Calculated properties

Calculations on MgSn3O4 (P4mm) with rVV10 yield a cell volume per atom of 18.3 Å³/atom.

With PBE, we obtain for trigonal SnSi₅ (P3m1, #156) (remark: doubtful: the gap is so narrow that the bands may be crossed or inverted) a calculated lowest direct bandgap of 0.346 eV.

With PBEsol, we obtain for orthorhombic La₃Ru₄Fe₄B₆ (Fmm2, #42) ([010], [100] shear strain component = +1.5%) a magnetization M of 0.16 μ_B/atom.

Calculations on Tl2ZnTiS4 (C2/m) with PET-MAD-S 1.6 (machine-learned potential) yield a ΔHf of -0.95 eV per atom.